Simulation summary

- CoI3 (space group R-3), sheet, 3 layers: rVV10 energy of cleavage 0.3 J/m^2